DFT results

According to DD-RSH-CAM, a substitutional iridium impurity at the titanium site (Ir_Ti) in rhombohedral PZT 50/50 (No. 160) has a dNN(Ir–O) at q = +1 of 1.82 Å, a displacement of Ir from the lattice site in charge state +1 of 0.16 Å, a dNN(Ir–O) at q = 0 of 1.97 Å, a displacement of Ir from the lattice site in charge state 0 of 0.15 Å, a dNN(Ir–O) at q = -1 of 2.03 Å and a displacement of Ir from the lattice site in charge state -1 of 0.16 Å. At the HSE06 level, a substitutional iridium impurity at the lead site (Ir_Pb) in tetragonal perovskite lead titanate shows a dNN(Ir–O) at q = 0 of 1.95 Å, a displacement of Ir from the lattice site in charge state 0 of 1.43 Å, a dNN(Ir–O) at q = -1 of 2.03 Å and a displacement of Ir from the lattice site in charge state -1 of 1.55 Å. At the DD-RSH-CAM level, a substitutional iridium impurity at the barium site (Ir_Ba) in tetragonal perovskite barium titanate (remark: the perfect host is probably unstable at 0 K; this charge state isn't settled) shows a dNN(Ir–O) at q = +2 of 1.90 Å, a displacement of Ir from the lattice site in charge state +2 of 1.04 Å, a dNN(Ir–O) at q = +1 of 1.91 Å, a displacement of Ir from the lattice site in charge state +1 of 1.05 Å, a dNN(Ir–O) at q = 0 of 1.96 Å and a displacement of Ir from the lattice site in charge state 0 of 1.54 Å.